With PBEsol on HSE06 geometries, we obtain for the vacancy–fluorine complex (V_Ge–F_i) in diamond-cubic Ge in Fd-3m (at the measured lattice, charge 0, spin 1/2, about Cs symmetry, nucleus: Ge with 4 Ge at 2.45 Å, 4.0 Å from the atom with the most spin) (remark: sensitive to the k-mesh; rough, as it's sensitive to the k-mesh; the isotropic part lacks core polarization) a ⁷³Ge Fermi contact hyperfine interaction of -18.8 MHz and a uniaxial part (A∥ − A_iso)/2 of the Ge-73 hyperfine tensor of -2.09 MHz.

Calculations on Rh on Ge's site in rutile GeO2 in P42/mnm (charge +1, spin 1, about D2h symmetry, nucleus: Ge with 6 O at 1.87 to 1.95 Å, 3.47 Å from the atom with the most spin, mean of 4 alike) with PBEsol on HSE06 geometries (remark: the isotropic part lacks core polarization) yield a ⁷³Ge Fermi contact hyperfine interaction of 1.16 MHz and a uniaxial part (A∥ − A_iso)/2 of the Ge-73 hyperfine tensor of -0.02 MHz.